DFT results

[HSE06] IGZO (InGaZnO4) (P2/m), S_O center, Ga and Zn ordered in rows, charge +1, spin 1/2, on the O site with 2 Ga and 2 Zn at a mean 2.03 Å, about Cs symmetry, nucleus: S with 2 Ga at 2.25 Å and 2 Zn at 2.27 to 2.46 Å, part of the defect and with the most spin (remark: this charge is never the stable one; the isotropic part lacks core polarization): smallest-magnitude principal component of A(³³S) = -31.3 MHz, intermediate-magnitude principal value of the ³³S hyperfine tensor = -31.8 MHz, largest-magnitude principal value of the ³³S hyperfine tensor = 157 MHz
[HSE06] diamond cubic Si (Fd-3m), C on Si's site next to S on Si's site, charge +1, spin 1/2, about C3v symmetry, nucleus: S with 3 Si at 2.30 to 2.31 Å, part of the defect, 3.21 Å from the atom with the most spin (remark: sensitive to the k-mesh; the isotropic part lacks core polarization): smallest-magnitude principal component of A(³³S) = 25.9 MHz, intermediate-magnitude principal value of the ³³S hyperfine tensor = 25.9 MHz, largest-magnitude principal value of the ³³S hyperfine tensor = 29.8 MHz
[HSE06] β-silicon nitride (P63/m), S_N center, charge -2, spin 1/2, on the N site with 3 Si at a mean 1.74 Å, about C1 symmetry, nucleus: S with 2 Si at 2.21 to 2.22 Å, part of the defect, 2.21 Å from the atom with the most spin (remark: this charge is never the stable one; the isotropic part lacks core polarization): smallest-magnitude principal component of A(³³S) = -9.49 MHz, intermediate-magnitude principal value of the ³³S hyperfine tensor = -10.9 MHz, largest-magnitude principal value of the ³³S hyperfine tensor = 32.9 MHz